DFT results

- O vacancy with added H near the interface of amorphous Al2O3 on β-Ga2O3(-201), 1.1 Å into the a-Al₂O₃ from interface 1: r²SCAN (remark: one site in one model; a lower structure may be missing; the passivant doesn't stay bonded at the defect; a nearby site is lower; a lower state of another sort isn't counted; not checked against measurements) binding energy (positive if bound) relative to interstitial H 5.3 Å into the amorphous Al2O3 (Fermi level at the VBM of β-Ga2O3) -1.27 eV, binding energy (positive if bound) relative to interstitial H 5.3 Å into the amorphous Al2O3 (Fermi level at mid-gap of β-Ga2O3) -1.27 eV